Calculated properties

V₂AlC (space group P6₃/mmc), Mg_Al; PBEsol on r2SCAN geometries (remark: not checked against measurements); defect formation energy of dissolved Mg, chemical potentials fixed by bulk Mg and bulk Al 1.15 eV
amorphous mixed oxide of indium, gallium and zinc in the atomic proportions 3:2:1, O atom (bonded to 2 In and 1 Ga; 3.97 Å from the defect) at interstitial H (charge -1; as a hydroxyl; nearest metals In at 2.6 Å, Zn at 2.6 Å, In at 2.7 Å, Ga at 2.8 Å and Ga at 3.0 Å); HSE06 on r2SCAN geometries (remark: such values missed their lab check; a learned potential made the glass; it may ionize in a larger cell; metals trap two of the electrons, and in HSE06 such forms are almost never as stable as charge +1); oxygen-17 quadrupolar coupling C_Q 4.28 MHz
cubic GaAs, Cu_Ga–N_As pair, charge -2, atom: N with 3 Ga at 1.99 Å and 1 Cu at 2.10 Å, part of the defect; HSE06 ΔSCF on r2SCAN geometries (remark: such values missed their lab check; one k-point can split like atoms by about 0.3 eV); N 1s core-level binding energy shift relative to substitutional N on the As site in charge state 0 -0.99 eV
Si–C bond breaking by OH⁻ ions in aqueous solution for Si(OH)₃–CH₂F, a cluster model of an unexposed or plasma-treated low-k dielectric film, with 3 extra explicit water molecules and 1 M etchant, via an associative route; DLPNO-CCSD(T)/CBS//B3LYP-D4 plus ωB97M-V/SMD solvation (remark: this method missed its lab check); activation free energy at 25 °C (largest rise from the reactants or any earlier minimum) 103.7 kJ/mol; common logarithm of the transition-state theory (TST) rate per bond per second in 1 molar etchant at 25 °C -5.4
La on Hf's site near the interface of monoclinic HfO2(001) on amorphous SiO2, in monoclinic HfO₂, 0.9 Å from interface 2, at a 7-O coordinated site; HSE06 (remark: one site in one model; involves a charge at which the stack's own anions bond to each other; this method missed its lab check; includes rebonding); configuration coordinate displacement ΔQ for the +1/-1 transition 10.7 amu^½ Å
Ni₂Al₃ (space group P3̄m1), freestanding [0001]-oriented nanowire, 0.42 nm in diameter,, 5 atoms per unit cell, composition Al₃Ni₂, T = 300 K, transport along the wire axis; RPBE on rescaled r2SCAN geometries (remark: not checked against measurements; run without spin, though it may be magnetic); ballistic Landauer conductance 2.45 G₀; conductance per unit cross-section in the ballistic limit 1.32 ×10¹⁵ S/m²; ballistic conductance per unit area relative to bulk 2.94; conductivity relative to bulk at the same constant relaxation time 1.96
amorphous In-Ga-Zn oxide (In:Ga:Zn = 5:1:6), In atom (neighbours O at 2.08, 2.08, 2.09 and 2.41 Å; H at 1.71 Å; nearest metal Zn at 2.84 Å; 1.71 Å from the defect) at an O vacancy with one H 3.3 Å away (charge -1; as H on metal; the missing O was bonded to 2 In and 2 Zn; the metals nearest to the vacant site are In at 1.6 Å, Zn at 1.8 Å, Zn at 2.0 Å, Zn at 2.3 Å and Zn at 3.6 Å); HSE06 on r2SCAN geometries (remark: such values missed their lab check, which had only other elements; a learned potential made the glass; it may ionize in a larger cell; metals trap two of the electrons, and in HSE06 such forms are almost never as stable as charge +1; the sign means little, as η is near 1); ¹¹⁵In NQCC (C_Q) -255 MHz; asymmetry parameter of the nuclear quadrupole interaction 0.94
splitting of surface-bound CH₃CH₂I into surface-bound C₂H₅ and one I adatom on Ru(0001) with C6H5C2H5 preadsorbed at an areal density of 1.3 nm⁻², 1.59 nm² cell, PhEt: ethylbenzene; harmonic transition-state theory on r2SCAN+rVV10//rev-vdW-DF2 (remark: the same calculation in rev-vdW-DF2 missed its lab check on clean surfaces' barriers; any barrier to entering the layer is left out); log10 of the probability of reaction per impinging gas molecule at 300 °C, provided the layer does not block it 0.0